Simulation summary

Au$_{4}$ZnBi (P4/mmm, tetragonal) / r²SCAN / colour CIELAB (L*) 89 / colour CIELAB (a*) 1 / colour CIELAB (b*) 5 / colour CIELAB (C*) 5